Calculated properties

| Crystal | Symmetry | Theory | Result | experiment |
|---|---|---|---|---|
| rubidium nickel oxide Rb3NiO3 | No. 38 | r2SCAN | calculated energy band gap 0.8 eV | - |
| SiAsH6I | Cm | r2SCAN+D4 | ΔHf 0.0 eV per atom | - |
| yttrium manganese oxide YMnO3 | No. 146 | r2SCAN+U | magnetic moment 0.8 Bohr magnetons per atom | YMnO3 (hexagonal, P63cm): saturation moment per atom = 0.04 μB (in a saturating field, average per Mn over oxygen-deficient strained film on Al2O3 with coexisting ferromagnetic and antiferromagnetic regions, SQUID magnetometry) |
| magnesium hafnium nitride MgHfN2 | No. 166 | r2SCAN | cell volume per atom 11 Å3/atom | - |